Formula & Symmetry & System & Method & Result \\
\hline
ReMoSe4 & P-3m1 & on the lattice of SnMoSe4 & rev-vdW-DF2 & mean density of states in a window of roughly ±0.4 eV centred on E$_{F}$ 0.419 states/eV per atom \\
F$_{6}$Hg$_{3}$MnO & P6$_{3}$mc & - & r2SCAN & largest atomic spin magnetic moment 4.560 μB \\
LaCo4Ni3O12 & Im-3 & - & r2SCAN & net magnetic moment μ 0.5 Bohr magnetons per atom \\
ZnPtF6 & R-3 & - & PET-OMat-S (machine-learned potential) & arithmetic mean of the Voigt and Reuss shear moduli 23.18 GPa; modulus of elasticity (Hill average) 56.59 GPa; second-order elastic constant C$_{11}$ 56.17 GPa; second-order elastic constant C$_{12}$ 5.20 GPa; second-order elastic constant C$_{13}$ 32.26 GPa; second-order elastic constant C$_{33}$ 80.38 GPa \\